Simulation summary

| Formula | Symmetry | Method | V/N [Å³/atom] |
|---|---|---|---|
| GaH3 | Immm | r2SCAN+D3(BJ) | 9.0 |
| trigonal BePb2SSe2 | P-3m1 | r2SCAN | 23.3 |